Simulation summary

Task: estimate the DFT (r2SCAN) result for UFe2Ni (space group P4/mmm).
Answer: mean Bader basin volume (U) 17.8 Å³, mean Bader basin volume (Fe) 12.0 Å³ and mean Bader basin volume (Ni) 12.7 Å³